Computed values

formula & method & remark & result \\
\hline
gas-phase reaction PH2(OEt) → PH2(OH) + C2H4 & CCSD(T)//PBE0-D3(BJ) & not checked against measurements & ΔH_rxn at 298 K 67.3 kJ/mol \\
gas-phase reaction AlH(CH3)Br → AlHBr + CH3 & ωB97M(2)//PBE0-D3(BJ) & not checked against measurements & ΔrH(298 K) 349.3 kJ/mol \\
gas-phase reaction SnH3(NHtBu) → SnH2 + tBuNH2 & PBE0-D3(BJ) & not checked against measurements & ΔH_rxn at 298 K 69.3 kJ/mol; reaction entropy at 298 K and 1 bar 152 J/(mol K) \\
the gas-phase reaction Al(C2H5)2(CH3O) → Al(C2H5)(CH3O) + C2H5 & ωB97M-V//PBE0-D3(BJ) & not checked against measurements & ΔrH(298 K) 327.1 kJ/mol \\
the gas-phase reaction CH3CH(CH3)NCHCHNC(CH2)CH3 → CH3C(CH2)NCHCHNH + CH3CHCH2 & ωB97M(2)//PBE0-D3(BJ) & not checked against measurements & ΔrH(298 K) 97.7 kJ/mol \\
gas-phase silylation Ru(C2H5)Cp(CO)2 + SiHCl3 → Ru(SiCl3)Cp(CO)2 + C2H6 & PBE0-D3(BJ)//ωB97X-D3(BJ) & not checked against measurements & ΔrH(298 K) -167.7 kJ/mol \\
gas-phase reaction Mo((CH3)3CN)2Cl2 → Mo(CH3C(CH3)N)((CH3)3CN)Cl2 + CH3 & PBE0-D3(BJ) & not checked against measurements & ΔrH(298 K) 248.1 kJ/mol; reaction entropy at 298 K and 1 bar 198 J/(mol K) \\
exchange reaction SiCl4(g) + Al(C2H5)3(g) → SiCl3CH2CH3(g) + Al(C2H5)2Cl(g) & PW6B95-D3(BJ)//ωB97X-D3(BJ) & not checked against measurements & ΔrH(298 K) -115.6 kJ/mol \\
the gas-phase reaction BH2OCH(CH2N(CH3)2)(CH3) → BH2OCHCH2N(CH3)2 + CH3 & ωB97M-V//PBE0-D3(BJ) & not checked against measurements & ΔrH(298 K) 346.9 kJ/mol \\
the gas-phase reaction CH3C(CH3)O → CH3C(CH2)O + H & ωB97M(2)//PBE0-D3(BJ) & not checked against measurements & ΔrH(298 K) 405.4 kJ/mol \\
gas-phase reaction CH3CHNC(CH3)NC(CH2)CH3 → CH3CHNCNC(CH2)CH3 + CH3 & r2SCAN-D4//PBE0-D3(BJ) & not checked against measurements & ΔrH(298 K) 285.5 kJ/mol \\
gas-phase reaction SH2 → S + H2 & ωB97M(2)//PBE0-D3(BJ) & not checked against measurements & ΔH_rxn at 298 K 301.0 kJ/mol \\
gas-phase reaction AlMe2(O2CH) → AlHMe2 + CO2 & CCSD(T)//PBE0-D3(BJ) & not checked against measurements & ΔH_rxn at 298 K 188.2 kJ/mol \\
the gas-phase insertion MoO2F2 + SiF2 → MoO2(SiF3)F & CCSD(T)//ωB97X-D3(BJ) & the same calculation in ωB97M-V missed its lab check on transition metals' reaction enthalpies; a species has a lower, rearranged form & ΔrH(298 K) -165.8 kJ/mol \\
protonolysis reaction NiCl2(g) + N2H4(g) → Ni(NH2NH)Cl(g) + HCl(g) & CCSD(T)//ωB97X-D3(BJ) & the same calculation in ωB97M-V missed its lab check on transition metals' reaction enthalpies; a large T1 diagnostic; a ground state's spin is unsure & ΔrH(298 K) 42.5 kJ/mol \\
bimolecular gas-phase insertion step SiCl2 + TaCl5 → Ta(SiCl3)Cl4 & PBE0-D3(BJ)//ωB97X-D3(BJ) & the same calculation in ωB97M-V missed its lab check on transition metals' reaction enthalpies & ΔrH(298 K) -125.1 kJ/mol \\